## monoclinic AlGaS3 (Cm, No. 8)
DFT-PBEsol results
remark: without LO-TO splitting
highest optical phonon frequency at Γ: 471 cm^-1

## NiAs-type NiSb (11-20) surface, 3.9 Å thick film
DFT-r2SCAN results
density of states within about 0.4 eV of the Fermi energy: 0.502 states/eV per atom

## rhombohedral NbLiS3 (11-20) surface (R3c, No. 161), 12.6 Å thick film
WC results
remark: doubtful: it includes the strain energy of another functional's geometry
γ_surf: 0.4 J m-2

## alpha-GaLiO2 (11-20) surface, 4.4 Å thick film
DFT-PBEsol results
theoretical direct band gap: 2.114 eV
observed: bulk GaLiO2 (orthorhombic, Pna21): band gap = 5.6 eV

## trigonal NbTa2Na3O9 (P-3m1, No. 164)
MACE-MPA-0 (machine-learned potential) results
E_f: -2.7 eV/atom

## Heusler Co2FeGe (1 1 0) surface, 6.1 Å thick film
PET-OMat-S (machine-learned potential) results
γ_surf: 1.6 J m-2

## monoclinic TiZrO4 (P2/c, No. 13)
rigid-ion Morse (force field) results
V/N: 13 Å^3/atom

## TlF-I (P4/nmm), sheet, 2 layers
DFT-PBE results
CBM depth below vacuum: 2.2 eV

## half-Heusler CdLiAs (F-43m, No. 216)
DFT-HSE06 results
theoretical bandgap energy: 0.6 eV

## tetragonal NbVO4 (1 1 0) surface (I4_1md, No. 109), 7.0 Å thick film
DFT-r2SCAN results
total magnetic moment per atom: 0.3 μB per atom

## monoclinic Mg2GeSiN4 (P2_1, No. 4), neutral germanium-on-silicon antisite defect (Ge_Si), 32 atoms/cell
DFT (LDA) results
average outward displacement of the defect's nearest neighbors: 0.091 Å
largest displacement magnitude among host-lattice atoms: 0.100 Å

## tetragonal ZrHf7C8 (P4/mmm, No. 123), sulfur replacing carbon (S_C) (site 1 of 4), with 12.5% sulfur
PW91 results
density of states within about 0.4 eV of the Fermi energy: 0.195 states/eV per atom